Computed values

crystal & symmetry & case & theory & r2SCAN resistivity of a square wire of width 8 nm at 300 K, including any spin-orbit correction [μΩ cm] \\
\hline
MgIn & No. 123 & spin-orbit: if heavy & r2SCAN & 11.0 \\
PdCu$_{6}$Zn & No. 225 & spin-orbit: if heavy & r2SCAN & 19.6 \\